Computed values

single gas-phase pair of neutral Ti and V atoms, different orbitals for different spins, lowest state found by scalar-relativistic CCSD(T) (remark: less sure, as one determinant describes the pair poorly; unlike r2SCAN's) => net number of unpaired spins (1.6 Å apart) 1
free pair of neutral bromine atoms, different orbitals for different spins, lowest state found by scalar-relativistic Hartree-Fock (remark: unlike r2SCAN's) => net number of unpaired spins (0.4 Å apart) 2
an isolated pair of neutral Cl and I atoms, lowest electronic state found, spin-unrestricted by scalar-relativistic r2SCAN => net number of unpaired spins (2.2 Å apart) 0.00
single gas-phase pair of neutral Sc and Nb atoms, different orbitals for different spins, lowest state found by scalar-relativistic LDA (remark: unlike r2SCAN's) => net number of unpaired spins (1.8 Å apart) 2
single gas-phase pair of neutral Sr and Pt atoms, different orbitals for different spins, lowest state found by scalar-relativistic Hartree-Fock (remark: unlike r2SCAN's) => net number of unpaired spins (0.45 Å apart) 2
single gas-phase pair of neutral Sb and Cs atoms, different orbitals for different spins, lowest state found by scalar-relativistic Hartree-Fock (remark: unlike r2SCAN's) => net number of unpaired spins (0.35 Å apart) 2, net number of unpaired spins (0.6 Å apart) 2
single gas-phase pair of neutral F and I atoms, different orbitals for different spins, lowest state found by scalar-relativistic LDA (remark: unlike r2SCAN's) => net number of unpaired spins (0.2 Å apart) 0.00
single gas-phase pair of neutral Mn and Hg atoms, different orbitals for different spins, lowest state found by scalar-relativistic r2SCAN => net number of unpaired spins (1.3 Å apart) 5, net number of unpaired spins (1.4 Å apart) 5, net number of unpaired spins (1.5 Å apart) 7, net number of unpaired spins (2.2 Å apart) 5, net number of unpaired spins (2.4 Å apart) 5, net number of unpaired spins (2.6 Å apart) 5
single gas-phase pair of neutral Mg and Hf atoms, different orbitals for different spins, lowest state found by scalar-relativistic CCSD(T) (remark: unlike r2SCAN's) => net number of unpaired spins (0.3 Å apart) 0.00, net number of unpaired spins (0.6 Å apart) 0.00, net number of unpaired spins (1.4 Å apart) 0.00, net number of unpaired spins (1.8 Å apart) 0.00, net number of unpaired spins (2 Å apart) 2, net number of unpaired spins (2.2 Å apart) 2
single gas-phase pair of neutral Rh and Hg atoms, different orbitals for different spins, lowest state found by scalar-relativistic Hartree-Fock (remark: unlike r2SCAN's) => net number of unpaired spins (0.45 Å apart) 3, net number of unpaired spins (1.2 Å apart) 5, net number of unpaired spins (2 Å apart) 3, net number of unpaired spins (2.2 Å apart) 3, net number of unpaired spins (2.4 Å apart) 3
single gas-phase pair of neutral H and Ca atoms, different orbitals for different spins, lowest state found by scalar-relativistic r2SCAN => net number of unpaired spins (1.5 Å apart) 1
single gas-phase pair of neutral Mo and Ir atoms, different orbitals for different spins, lowest state found by scalar-relativistic r2SCAN => net number of unpaired spins (0.45 Å apart) 3, net number of unpaired spins (0.5 Å apart) 5, net number of unpaired spins (0.6 Å apart) 5, net number of unpaired spins (0.7 Å apart) 5, net number of unpaired spins (0.8 Å apart) 3, net number of unpaired spins (0.9 Å apart) 3
an isolated pair of neutral Ga and Pd atoms, lowest electronic state found, spin-unrestricted by scalar-relativistic r2SCAN => net number of unpaired spins (0.7 Å apart) 1, net number of unpaired spins (0.8 Å apart) 1, net number of unpaired spins (0.9 Å apart) 3, net number of unpaired spins (1 Å apart) 3, net number of unpaired spins (1.1 Å apart) 1, net number of unpaired spins (1.2 Å apart) 1
single gas-phase pair of neutral Mo and Pb atoms, different orbitals for different spins, lowest state found by scalar-relativistic ωB97M-V (remark: unlike r2SCAN's) => net number of unpaired spins (1.4 Å apart) 0.00
single gas-phase pair of neutral Lu and Au atoms, different orbitals for different spins, lowest state found by scalar-relativistic r2SCAN => net number of unpaired spins (1.1 Å apart) 2, net number of unpaired spins (1.2 Å apart) 2, net number of unpaired spins (1.3 Å apart) 2, net number of unpaired spins (1.4 Å apart) 2, net number of unpaired spins (1.5 Å apart) 2, net number of unpaired spins (1.6 Å apart) 0.00
single gas-phase pair of neutral Ti and Sn atoms, different orbitals for different spins, lowest state found by scalar-relativistic LDA (remark: unlike r2SCAN's) => net number of unpaired spins (2 Å apart) 2, net number of unpaired spins (2.2 Å apart) 0.00
an isolated pair of neutral Xe and Lu atoms, lowest electronic state found, spin-unrestricted by scalar-relativistic r2SCAN => net number of unpaired spins (1.8 Å apart) 1, net number of unpaired spins (2 Å apart) 1, net number of unpaired spins (2.6 Å apart) 1, net number of unpaired spins (2.8 Å apart) 1, net number of unpaired spins (3 Å apart) 1, net number of unpaired spins (3.25 Å apart) 1
single gas-phase pair of neutral Ne and Ag atoms, different orbitals for different spins, lowest state found by scalar-relativistic LDA (remark: unlike r2SCAN's) => net number of unpaired spins (0.2 Å apart) 1, net number of unpaired spins (0.25 Å apart) 1, net number of unpaired spins (0.3 Å apart) 1, net number of unpaired spins (0.35 Å apart) 1
single gas-phase pair of neutral Hf and W atoms, different orbitals for different spins, lowest state found by scalar-relativistic r2SCAN (remark: spin-contaminated, so the true ground state's may differ) => net number of unpaired spins (0.5 Å apart) 0.00, net number of unpaired spins (2 Å apart) 2
single gas-phase pair of neutral He and I atoms, different orbitals for different spins, lowest state found by scalar-relativistic r2SCAN => net number of unpaired spins (0.8 Å apart) 1, net number of unpaired spins (0.9 Å apart) 1, net number of unpaired spins (1 Å apart) 1, net number of unpaired spins (1.1 Å apart) 1, net number of unpaired spins (1.2 Å apart) 1, net number of unpaired spins (1.3 Å apart) 1
single gas-phase pair of neutral Fe and Sr atoms, different orbitals for different spins, lowest state found by scalar-relativistic r2SCAN => net number of unpaired spins (0.25 Å apart) 2, net number of unpaired spins (0.3 Å apart) 2, net number of unpaired spins (0.35 Å apart) 0.00, net number of unpaired spins (0.4 Å apart) 4, net number of unpaired spins (0.45 Å apart) 4, net number of unpaired spins (0.5 Å apart) 2
single gas-phase pair of neutral Rb and Y atoms, different orbitals for different spins, lowest state found by scalar-relativistic Hartree-Fock (remark: unlike r2SCAN's) => net number of unpaired spins (1.2 Å apart) 6, net number of unpaired spins (1.3 Å apart) 2, net number of unpaired spins (1.4 Å apart) 2, net number of unpaired spins (1.5 Å apart) 2
single gas-phase pair of neutral I and Os atoms, different orbitals for different spins, lowest state found by scalar-relativistic r2SCAN => net number of unpaired spins (1.6 Å apart) 3, net number of unpaired spins (1.8 Å apart) 3, net number of unpaired spins (2 Å apart) 3, net number of unpaired spins (2.2 Å apart) 3, net number of unpaired spins (2.4 Å apart) 3
an isolated pair of neutral Co and Zn atoms, lowest electronic state found, spin-unrestricted by scalar-relativistic MP2 (remark: unlike r2SCAN's) => net number of unpaired spins (0.8 Å apart) 5